Simulation summary

N2 on the (111) surface of iridium
functional: rev-vdW-DF2
shortest N-Ir distance (adsorbate N, surface Ir): 1.93 Å
intra-adsorbate N–N bond length: 1.12 Å